Computed values

Crystal; Space group; Theory; Atomic volume [Å³ per atom]
RuSF; #156; rVV10; 15.8
NbRh2Sn; #139; PET-OMat-S (machine-learned potential); 16.5
Cs5AuSOSe; P4mm; SevenNet-0 (machine-learned potential); 45.5
Ni3ZnAl2; #123; HISS; 11.6
Sc4SnSiO4; #65; DFT-PBEsol; 16.0
TiSnPtS6; #146; rVV10; 21.4
InSbO3; #160; DFT-r2SCAN; 15.8
PtPdNi2Si2; #99; OFR2; 12.5
B4P3Sb; #156; GFN1-xTB (tight binding); 13.1
Cr7Ge; #200; GAM; 11.7
BaCuSeF; #129; DFT-r2SCAN; 20.4
Zn5CdS2Se4; #1; DFT-r2SCAN; 22.6